We ran PBEsol on Ga$_{2}$SbS$_{4}$ in I4/m and found that its compression modulus is 24 GPa.
When Sr$_{2}$Ag$_{4}$AlPbGe$_{2}$ in C2 is calculated with PBEsol, the compression modulus is 64 GPa.
When Li$_{2}$Cd$_{2}$BrCl$_{5}$ in P1 is calculated with MACE-MPA-0 (machine-learned potential), the compression modulus is 30 GPa.
When RhCuAl$_{6}$ in Fm-3m is calculated with LDA, the compression modulus is 129 GPa.
When calcium thioaluminate (CaAl$_{2}$S$_{4}$) in I422 is calculated with PBEsol+SOC, the compression modulus is 44 GPa.
When CaHfPt$_{2}$ in P4/mmm is calculated with PBEsol, the compression modulus is 108 GPa.
When CaCuBN in P4/nmm is calculated with PET-OMAD-S (machine-learned potential), the compression modulus is 119 GPa.
When RhPtCu$_{2}$Te$_{8}$ in C2/m is calculated with PET-OMat-S (machine-learned potential), the compression modulus is 30 GPa.
When P$_{2}$Te$_{2}$SeS in P-1 is calculated with r²SCAN, the compression modulus is 10 GPa.
We ran PET-OMat-S (machine-learned potential) on MgCu$_{2}$SiTe$_{4}$ in I-42m and found that its compression modulus is 48 GPa.
We ran MACE-MPA-0 (machine-learned potential) on La$_{4}$Sn$_{3}$PbO$_{4}$ in I4mm and found that its compression modulus is 61 GPa.
When Sc$_{4}$InC$_{2}$S in P-6m2 is calculated with PET-MAD-S 1.6 (machine-learned potential), the compression modulus is 87 GPa.
We ran SevenNet-0 (machine-learned potential) on Nb2VRh in Ama2 and found that its compression modulus is 199 GPa.
We ran r²SCAN on Mg$_{2}$Cd$_{3}$Se$_{5}$ in I-4m2 and found that its compression modulus is 51 GPa.
We ran PET-MAD-S 1.6+D3(BJ) (machine-learned potential) on Al$_{2}$TeS in C2/m and found that its compression modulus is 30 GPa.
We ran SevenNet-l3i5+D3(BJ) (machine-learned potential) on Tl$_{4}$H$_{4}$Te$_{3}$Se in P1 and found that its compression modulus is 18 GPa.
When NbSbP2O10 in No. 99 is calculated with PBEsol, the compression modulus is 151 GPa.
We ran PBEsol on Ti$_{2}$TaSb in P4/mmm and found that its compression modulus is 149 GPa.
We ran MACE-MPA-0 (machine-learned potential) on Fe$_{4}$GaAlSn$_{2}$ in Pmmm (remark: doubtful: it relaxed to a cell whose proportions differ from the given one's by over 8%) and found that its compression modulus is 114 GPa.
When Mg$_{2}$Cd$_{2}$ZnS$_{5}$ in I-4m2 is calculated with PET-MAD-S 1.6 (machine-learned potential), the compression modulus is 62 GPa.
We ran r²SCAN on HfWCu in P4/nmm and found that its compression modulus is 185 GPa.
We ran r²SCAN on SrMnIrP2 in I-4m2 and found that its compression modulus is 96 GPa.
We ran MACE-MPA-0 (machine-learned potential) on Al$_{5}$Ge$_{3}$ in P1 and found that its compression modulus is 45 GPa.
We ran Stillinger-Weber (force field) on Cd$_{2}$Hg$_{2}$SSe$_{3}$ in P3m1 and found that its compression modulus is 56 GPa.